[binary-encounter-Bethe (BEB) theory on G0W0 levels//ωB97X-D3(BJ)] gaseous ScH(NHMe)2, name: hydridobis(methylamido)scandium (remark: not checked against measurements): total electron-impact ionization cross section at 10 eV = 0.463 Å², total electron-impact ionization cross section at 12 eV = 1.56 Å², total electron-impact ionization cross section at 15 eV = 3.50 Å², total electron-impact ionization cross section at 20 eV = 7.15 Å², total electron-impact ionization cross section at 30 eV = 12.0 Å², total electron-impact ionization cross section at 50 eV = 15.7 Å²
[binary-encounter-Bethe (BEB) theory on G0W0 levels//ωB97X-D3(BJ)] gaseous MgCl(OtBu), name: (tert-butoxo)chloromagnesium (remark: not checked against measurements): total electron-impact ionization cross section at 10 eV = 0.0227 Å², total electron-impact ionization cross section at 12 eV = 0.512 Å², total electron-impact ionization cross section at 15 eV = 2.75 Å², total electron-impact ionization cross section at 20 eV = 7.37 Å², total electron-impact ionization cross section at 30 eV = 13.7 Å², total electron-impact ionization cross section at 50 eV = 18.7 Å²
[binary-encounter-Bethe (BEB) theory on G0W0 levels//ωB97X-D3(BJ)] gaseous Si2Me6, name: hexamethyldisilane (remark: not checked against measurements): total electron-impact ionization cross section at 10 eV = 0.214 Å², total electron-impact ionization cross section at 12 eV = 1.20 Å², total electron-impact ionization cross section at 15 eV = 3.98 Å², total electron-impact ionization cross section at 20 eV = 10.7 Å², total electron-impact ionization cross section at 30 eV = 19.7 Å², total electron-impact ionization cross section at 50 eV = 26.2 Å²
[binary-encounter-Bethe (BEB) theory on Hartree-Fock orbitals with an ωB97M-V threshold] gaseous AsMe2(OiPr), name: isopropoxydimethylarsine (remark: not checked against measurements): total electron-impact ionization cross section at 10 eV = 0.285 Å², total electron-impact ionization cross section at 12 eV = 0.803 Å², total electron-impact ionization cross section at 15 eV = 2.22 Å², total electron-impact ionization cross section at 20 eV = 6.29 Å², total electron-impact ionization cross section at 30 eV = 12.5 Å², total electron-impact ionization cross section at 50 eV = 17.7 Å²
[binary-encounter-Bethe (BEB) theory on G0W0 levels//ωB97X-D3(BJ)] gaseous GeH2, name: germylene (remark: not checked against measurements): total electron-impact ionization cross section at 10 eV = 0.126 Å², total electron-impact ionization cross section at 12 eV = 0.666 Å², total electron-impact ionization cross section at 15 eV = 1.70 Å², total electron-impact ionization cross section at 20 eV = 3.03 Å², total electron-impact ionization cross section at 30 eV = 4.52 Å², total electron-impact ionization cross section at 50 eV = 5.17 Å²
[binary-encounter-Bethe (BEB) theory on G0W0 levels//ωB97X-D3(BJ)] gaseous ReS3, name: rhenium trisulfide (remark: not checked against measurements): total electron-impact ionization cross section at 10 eV = 0.122 Å², total electron-impact ionization cross section at 12 eV = 1.30 Å², total electron-impact ionization cross section at 15 eV = 4.26 Å², total electron-impact ionization cross section at 20 eV = 8.44 Å², total electron-impact ionization cross section at 30 eV = 13.5 Å², total electron-impact ionization cross section at 50 eV = 16.7 Å²
[binary-encounter-Bethe (BEB) theory on G0W0 levels//ωB97X-D3(BJ)] gaseous ZnEt(OiPr), name: ethyl(isopropoxo)zinc (remark: not checked against measurements): total electron-impact ionization cross section at 10 eV = 0.0875 Å², total electron-impact ionization cross section at 12 eV = 0.653 Å², total electron-impact ionization cross section at 15 eV = 2.39 Å², total electron-impact ionization cross section at 20 eV = 6.44 Å², total electron-impact ionization cross section at 30 eV = 12.5 Å², total electron-impact ionization cross section at 50 eV = 17.8 Å²
[binary-encounter-Bethe (BEB) theory on G0W0 levels//ωB97X-D3(BJ)] gaseous InClBr, name: bromochloroindium (remark: not checked against measurements): total electron-impact ionization cross section at 10 eV = 0.101 Å², total electron-impact ionization cross section at 12 eV = 0.694 Å², total electron-impact ionization cross section at 15 eV = 2.78 Å², total electron-impact ionization cross section at 20 eV = 5.76 Å², total electron-impact ionization cross section at 30 eV = 9.21 Å², total electron-impact ionization cross section at 50 eV = 11.8 Å²
[binary-encounter-Bethe (BEB) theory on G0W0 levels//ωB97X-D3(BJ)] gaseous GaMe2(Me-amd), name: (N,N'-dimethylacetamidinato)dimethylgallium (remark: not checked against measurements): total electron-impact ionization cross section at 10 eV = 0.495 Å², total electron-impact ionization cross section at 12 eV = 1.47 Å², total electron-impact ionization cross section at 15 eV = 3.93 Å², total electron-impact ionization cross section at 20 eV = 9.58 Å², total electron-impact ionization cross section at 30 eV = 17.6 Å², total electron-impact ionization cross section at 50 eV = 24.1 Å²
[binary-encounter-Bethe (BEB) theory on Hartree-Fock orbitals with an ωB97M-V threshold] gaseous SbCl2(NHMe), name: dichloro(methylamido)antimony (remark: not checked against measurements): total electron-impact ionization cross section at 10 eV = 0.0763 Å²
[binary-encounter-Bethe (BEB) theory on G0W0 levels//ωB97X-D3(BJ)] gaseous TaOI2, name: diiodooxotantalum (remark: not checked against measurements): total electron-impact ionization cross section at 10 eV = 0.112 Å², total electron-impact ionization cross section at 12 eV = 1.33 Å², total electron-impact ionization cross section at 15 eV = 4.42 Å², total electron-impact ionization cross section at 20 eV = 8.63 Å², total electron-impact ionization cross section at 30 eV = 13.5 Å², total electron-impact ionization cross section at 50 eV = 16.4 Å²
[binary-encounter-Bethe (BEB) theory on G0W0 levels//ωB97X-D3(BJ)] gaseous OsH4, name: osmium tetrahydride (remark: not checked against measurements): total electron-impact ionization cross section at 10 eV = 0.264 Å², total electron-impact ionization cross section at 12 eV = 0.784 Å², total electron-impact ionization cross section at 15 eV = 2.17 Å², total electron-impact ionization cross section at 20 eV = 4.44 Å², total electron-impact ionization cross section at 30 eV = 7.04 Å², total electron-impact ionization cross section at 50 eV = 8.68 Å²